Computed values

Within rSCAN, CdZnBe$_{4}$Se$_{6}$ [P1, no. 1] (remark: doubtful: it includes the strain energy of another functional's geometry) is found to have a formation energy referenced to the Cc phases of Be$_{2}$ZnSe$_{3}$ and Be$_{2}$CdSe$_{3}$ of 5.701 meV atom⁻¹.